SnSi5C6 in No. 156
functional: DFT-LDA
electron effective mass: 0.45 m_e